Q: What does RPBE give for Ir at the Σ9 (221)[1-10] symmetric tilt grain boundary in bcc Mo (one solute atom per 0.89 nm²) (remark: only its sign in r2SCAN was checked against measurements)?
A: The ΔW_sep per solute atom (Rice-Wang), solute at the most stable site of either fracture surface, negative for embrittlement is 0.52 eV.

Q: What does RPBE give for Ta at the fcc Cu Σ9 (114)[1-10] symmetric tilt GB (area per solute atom of 1.08 nm²) (remark: only its sign in r2SCAN was checked against measurements)?
A: The ΔW_sep per solute atom (Rice-Wang), solute at the most stable site of either fracture surface, negative for embrittlement is 0.32 eV.